compound  space group  method  reflection dip wavelength λ_dip [nm]  R_min at the reflectivity dip [%]
YNiSiN  P4/nmm  r2SCAN  650  22
YMg4Ga2  P42/mnm  r2SCAN  440  57
TaRu2Zn  P4/mmm  r2SCAN  400  56
Sc2MgHf2  P-3m1  r2SCAN  670  53
ScPd2In2  R-3m  r2SCAN  460  42
NiAgAl2  P4/mmm  r2SCAN  570  52
Ba2InZrO6  Fm-3m  r2SCAN  730  0.0
SrLa2Se3  Immm  r²SCAN+rVV10  450  7
Y5Al2Bi  I4/mcm  r2SCAN  460  36
Ti4Al2CN  P-3m1  r2SCAN  650  44
Mg2PdCu  P4/mmm  r2SCAN  530  63
Ti4Ta2Mo  P-1  r2SCAN  430  48
Heusler GdCu2In  -  r2SCAN  460  34
Ba5MgZn4  P4/mmm  r2SCAN  670  51
MoIrGa  I4mm  r2SCAN  540  52
Ba2AlGe2  Ibam  r2SCAN  420  36
Ta2RhPt  Cmmm  r2SCAN  720  55
Sc6MnSb2  P-62m  r2SCAN  480  34
Ca2Pd6P3  P-62m  r2SCAN  580  50
Zr3Sn  Pm-3m  r2SCAN  590  47
Ca2YGa4  Immm  r2SCAN  390  38
Mg2Ir3PtGe4  P-4m2  r2SCAN  650  52
Sr4MgGa2  R-3m  r2SCAN  630  48
V4W  R-3m  r2SCAN  430  52